Calculated properties

a mean-field microkinetic model on rev-vdW-DF2 (worse than guessing on published processes) predicts that thermal ALD of Ir on Ir(111) from IrH(PF3)4, then O2 (doses: 10 Pa for 2 s then 100 Pa for 10 s, with 5 s purges) (remark: this model missed its lab check; self-limited growth; not yet steady) has a net GPC (Ir, 300 °C) of 2.0 atoms/nm².